First-principles data

Within RPBE, Fe3Ir2Co3Ga2 (P4mm, tetragonal) is found to have a DOS near E_F (about ±0.2 eV) of 0.442 states/eV per atom, a spin polarization near E_F of -29.16 % and a maximum spin magnetic moment on a single atom of 3.044 Bohr magnetons. Within r2SCAN meta-GGA, Pt5Rh3 (I4/mmm, tetragonal) is found to have a DOS near E_F (about ±0.2 eV) of 1.714 states/eV per atom. SrMg (Pm-3m, cubic) (at 4 GPa) was studied in r²SCAN+D4, where its DOS near E_F (about ±0.2 eV) equals 0.771 states/eV per atom and its mean Fermi speed equals 5.156 10⁵ m/s. CuCd4As3 (P-6m2, hexagonal) (at 6 GPa) was studied in DFT (PBEsol), where its DOS near E_F (about ±0.2 eV) equals 0.342 states/eV per atom. MnNiGa2 (Fm-3m, cubic) was studied in rSCAN (remark: doubtful), where its DOS near E_F (about ±0.2 eV) equals 0.464 states/eV per atom. Within PBE+D3(BJ), Sn6PAs3 (R-3m, rhombohedral) (on the lattice of Cd6PAs3) (remark: doubtful) is found to have a DOS near E_F (about ±0.2 eV) of 0.353 states/eV per atom. KTiS2 (R-3m, rhombohedral) was studied in SCAN, where its DOS near E_F (about ±0.2 eV) equals 0.323 states/eV per atom, its mean Fermi speed equals 2.404 10⁵ m/s, its spin polarization near E_F equals 98.53 % and its maximum spin magnetic moment on a single atom equals 0.743 Bohr magnetons. TiIrCo2 (P4/mmm, tetragonal) (+1% biaxial strain in the (110) plane, other dimensions held) was studied in optB88-vdW, where its DOS near E_F (about ±0.2 eV) equals 1.149 states/eV per atom and its mean Fermi speed equals 2.928 10⁵ m/s. Within DFT (PBEsol), ZnTe (zinc telluride) (P6_3/mmc, hexagonal) is found to have a DOS near E_F (about ±0.2 eV) of 0.289 states/eV per atom and a mean Fermi speed of 5.135 10⁵ m/s. Ni3Ag3Sn2 (Pm) was studied in DFT (PBEsol), where its DOS near E_F (about ±0.2 eV) equals 0.516 states/eV per atom. AuAlSe2 (P3m1) was studied in PBE+D3(BJ)+SOC, where its DOS near E_F (about ±0.2 eV) equals 0.197 states/eV per atom and its mean Fermi speed equals 3.119 10⁵ m/s. BaLaCo2O6 (P4/mmm, tetragonal) (+1% biaxial strain in the (001) plane) was studied in DFT (PBEsol), where its DOS near E_F (about ±0.2 eV) equals 0.769 states/eV per atom, its spin polarization near E_F equals -75.96 %, its strain energy E_s equals 1.322 meV per atom and its mean in-plane stress σ_∥ (positive = tensile) equals 2.471 GPa.